DFT results

Crystal; Symmetry; Case; Method; Result; experiment
K3Mg2F7; I4/mmm; (001)-plane biaxial strain: -1%; r2SCAN0; calculated min. direct gap 10.56 eV; -
CdI2-type nickel dioxide; -; -; HSE06+D3(BJ); calculated min. direct gap 2.579 eV; -
Y6WO12; R-3; +2% uniaxial strain parallel to [0001]; optB88-vdW; calculated min. direct gap 3.269 eV; -
TeSe3O; P1; ε_biax = +3% in the (001) plane, all other strains zero; PBEsol; calculated min. direct gap 1.166 eV; -
chalcopyrite CuBSe2; I-42d; -; SOGGA11-X; "calculated min. direct gap 4.343 eV; median energy of optical transitions 8.287 eV"; -
MgZrRhIn; F-43m; -; HSEsol; "calculated min. direct gap 1.641 eV; m_h* (harmonic average over directions) 0.698 m₀"; -
InAlPAs; Cm; -; HSE06; calculated min. direct gap 1.922 eV; -
yttrium trihydride (YH3); Pmmn; -; TASK; calculated min. direct gap 2.004 eV; YH3 (P-3c1): band gap = 2.45 eV